Computed values

r2SCAN on r2SCAN+rVV10 geometries run on bare Co(0001) surface, surface Co atom (bonded to 9 Co, and to 2 C of the adsorbate; 0.3 Å above the adsorbate-free surface's top heavy atom) beside the adsorbed product of the step W(CO)5* → W(CO)4* + CO* (earlier: W(CO)6 dissociates at its bond to CO), surface concentration Γ = 1.19 nm⁻² (remark: the product may have lower forms) finished: Co Bader charge (ground state) = 0.14 e, q_Bader(Co) with the core hole (hole charge included) = 0.08 e, ground-state local spin moment of Co = 0.78 μ_B, μ_spin(Co) with the core hole = 0.11 μ_B